DFT results

| Compound | Space group | System | Theory | Remark | Result |
|---|---|---|---|---|---|
| A15 Nb3Pt | Pm-3n | - | DFT-PBE | doubtful: the average over energy may be far from the value at the Fermi level itself, and can even change the other way | density of states within about 0.4 eV of the Fermi level 1.031 states/eV per atom |
| PtTe | R-3m | - | DFT-PBE | - | density of states within about 0.4 eV of the Fermi level 0.469 states/eV per atom |
| HfTa2W3C6 | Pm | - | DFT (LDA) | - | density of states within about 0.4 eV of the Fermi level 0.362 states/eV per atom |
| WN (tungsten mononitride) | P6_3mc | (10-10) facet, 7.5 Å thick film | DFT-PBEsol | - | density of states within about 0.4 eV of the Fermi level 0.576 states/eV per atom |
| HfTi2N3 | P-3m1 | neutral nitrogen vacancy defect (VN) (next to 6 Ti), simulation box of 24 atoms | DFT-PBEsol | - | density of states within about 0.4 eV of the Fermi level 0.406 states/eV per atom |
| TiNbSi4 | F222 | - | DFT-r2SCAN | - | density of states within about 0.4 eV of the Fermi level 0.264 states/eV per atom |
| tetragonal Ba-122 | - | - | DFT-PBE | doubtful | density of states within about 0.4 eV of the Fermi level 0.810 states/eV per atom |
| GaBSb2 | P-4m2 | - | DFT-PBE | - | density of states within about 0.4 eV of the Fermi level 0.066 states/eV per atom |
| WP2 | C2/m | neutral P vacancy (8-fold site), 36-atom cell | DFT-r2SCAN | - | density of states within about 0.4 eV of the Fermi level 0.363 states/eV per atom |
| Hf6Ta2TeSSe14 | - | neutral hafnium vacancy defect (VHf) (site 4 of 4) in a sheet, simulation box of 24 atoms | DFT-PBE | - | density of states within about 0.4 eV of the Fermi level 0.289 states/eV per atom |
| Heusler TiCo2Sn | Fm-3m | zinc-on-tin substitution (ZnSn), sublattice concentration 1/8 | DFT-r2SCAN | - | density of states within about 0.4 eV of the Fermi level 0.330 states/eV per atom; spin polarisation near the Fermi level 58.06 %; net spin moment of the cell 14 μB; largest spin moment on one atom 1.166 μB |
| Ag3Cu3Sn2 | Pmm2 | neutral tin vacancy defect (VSn) (site 1 of 2), (100) biaxial strain ε = -0.75% (indexed on the ordered crystal's axes), 32 atoms per cell | DFT-r2SCAN | - | density of states within about 0.4 eV of the Fermi level 0.268 states/eV per atom |
| TiHfCN | R3m | neutral carbon vacancy defect (VC), simulation box of 28 atoms | AM05 | - | density of states within about 0.4 eV of the Fermi level 0.311 states/eV per atom |
| stannite copper manganese tin sulfide | - | magnesium-on-copper substitution (MgCu), with 25% magnesium | DFT-PBE | - | density of states within about 0.4 eV of the Fermi level 0.218 states/eV per atom; spin polarisation near the Fermi level -23.29 %; net spin moment of the cell 9.05 μB; largest spin moment on one atom 4.023 μB |
| Ta5Ge3 | Fmmm | - | DFT-PBE | - | density of states within about 0.4 eV of the Fermi level 0.380 states/eV per atom |
| ZrCuSi2 | P4/nmm | - | LAK | - | density of states within about 0.4 eV of the Fermi level 0.359 states/eV per atom |
| HfPtSe3Te | P3m1 | yttrium-on-hafnium substitution (YHf), sublattice concentration 1/4 | DFT-PBE | - | density of states within about 0.4 eV of the Fermi level 0.158 states/eV per atom |
| ZrN | P63/mmc | Ti substituting for Zr, 1 in 18 | DFT-r2SCAN | - | density of states within about 0.4 eV of the Fermi level 0.271 states/eV per atom |
| MoNbS4 | P-6m2 | neutral niobium on the molybdenum site (NbMo), -1.2% biaxial strain in the (0001) plane, 24-atom supercell | GFN1-xTB (tight binding) | - | density of states within about 0.4 eV of the Fermi level 0.687 states/eV per atom |
| Fe3CoB2 | Fmm2 | neutral cobalt on the iron site (CoFe) (next to 4 B, 4 Co and 7 Fe), simulation box of 36 atoms | DFT-PBE | - | density of states within about 0.4 eV of the Fermi level 0.797 states/eV per atom; spin polarisation near the Fermi level -22.57 %; net spin moment of the cell 38.22 μB; largest spin moment on one atom 2.000 μB |
| TiCrP | P-62m | copper-on-chromium substitution (CuCr), sublattice concentration 1/9 | DFT-PBEsol | - | density of states within about 0.4 eV of the Fermi level 0.575 states/eV per atom |
| AlW2Mo3 | Pm | - | revTPSS | - | density of states within about 0.4 eV of the Fermi level 0.539 states/eV per atom |
| CaF2-type nickel disilicide | - | - | DFT-r2SCAN | - | density of states within about 0.4 eV of the Fermi level 0.264 states/eV per atom |
| HfTeSe | P3m1 | chlorine-on-selenium substitution (ClSe), sublattice concentration 1/9 | DFT (LDA) | - | density of states within about 0.4 eV of the Fermi level 0.253 states/eV per atom |
| FeNiB2 | Pmn21 | neutral B vacancy (next to 2 B, 3 Fe and 4 Ni), 32-atom cell | DFT-PBE | - | density of states within about 0.4 eV of the Fermi level 0.532 states/eV per atom; spin polarisation near the Fermi level -24.76 %; net spin moment of the cell 2.898 μB; largest spin moment on one atom 1.140 μB |
| Si3C | Imm2 | - | DFT (LDA) | - | density of states within about 0.4 eV of the Fermi level 0.154 states/eV per atom |
| LiMg | Amm2 | neutral lithium vacancy defect (VLi), -1.5% biaxial strain in the (10-10) plane, 32-atom supercell | DFT-PBE | - | density of states within about 0.4 eV of the Fermi level 0.454 states/eV per atom |
| FeRuZnGe | I4/mmm | - | DFT-PBE | - | density of states within about 0.4 eV of the Fermi level 0.875 states/eV per atom; spin polarisation near the Fermi level -57.96 %; largest spin moment on one atom 1.635 μB |
| TiTaSi4 | Amm2 | germanium-on-silicon substitution (GeSi) (site 3 of 4), with 12.5% germanium | DFT-r2SCAN | - | density of states within about 0.4 eV of the Fermi level 0.390 states/eV per atom |
| ScAgSn | P-62m | - | DFT (LDA) | - | density of states within about 0.4 eV of the Fermi level 0.328 states/eV per atom |
| RhCoPtAl3 | P4mm | neutral Pt-on-Co antisite, 24-atom cell | DFT-PBE | - | density of states within about 0.4 eV of the Fermi level 0.428 states/eV per atom; spin polarisation near the Fermi level 3.15 %; net spin moment of the cell 3.044 μB; largest spin moment on one atom 0.892 μB |
| tetragonal hafnium dihydride | - | neutral interstitial hydrogen (H_i), simulation box of 48 atoms | DFT-PBEsol | - | density of states within about 0.4 eV of the Fermi level 0.196 states/eV per atom |